First-principles data

* CaPd5 [P6/mmm, hexagonal], point defect Ag_Pd (8-fold site), 1 of 30 replaced: MACE-MPA-0 (machine-learned potential) substitutional energy 0.05 eV
* Na2SiO3 [Cmc21, orthorhombic], point defect Zn_Na, 12.5% Zn substitution: GGA-PBE (remark: doubtful) net spin magnetisation per cell 0.371 μ_B, max. atomic spin moment ms 0.113 μ_B
* LiAuAsCl [Pmmn, orthorhombic], (010) face, 14.3 Å thin film: GGA-PBEsol average distance from each atom to its closest neighbor 2.463 Å, z_max − z_min of the slab's atomic positions 12.44 Å, separation of the closest pair of atoms 2.416 Å
* Ga4AlP3As2 [Imm2, orthorhombic]: GGA-PBE calculated widest DOS gap near the Fermi level EF 1.053 eV, calculated gap between the highest occupied and lowest unoccupied levels 1.053 eV
* CoTi [Pm-3m, cubic]: LDA (remark: doubtful) V/N 12.2 Å3/atom
* ZrSeS2 [Pm, monoclinic]: LDA direction-averaged hole mass mh (harmonic mean) 0.539 mₑ
* InGaO3 [R3c, rhombohedral]: GGA-PBEsol lattice parameter along the a axis 5.258 Å, lattice parameter c 13.79 Å, theoretical density 7.021 g/cm^3, average distance from each atom to its closest neighbor 1.978 Å, separation of the closest pair of atoms 1.946 Å
* RuCoNiCu [I-4m2, tetragonal], (100) face, 7.1 Å thin film: LDA calculated energy band gap 0.00 eV
* NiBrI [R3m], Cl substituting for Br, 1 in 8: vdW-DF net spin magnetisation per cell 0.000 μ_B, max. atomic spin moment ms 1.317 μ_B
* rocksalt NaI, (110) face, 11.3 Å thin film: GGA-PBE (remark: doubtful: it includes the strain energy of another functional's geometry) surface energy per unit area 0.19 J/m^2
* HfZrN2 [P-6m2], (11-20) surface, 6.3 Å film: GGA-PBEsol DOS near EF (about ±0.2 eV) 0.561 states/eV per atom
* InAlO3 [P63/mmc, hexagonal], neutral point defect In_i, vs. pure elements, 30 atoms/cell: PET-OMat-S+D3(BJ) (machine-learned potential) defect formation energy 6.35 eV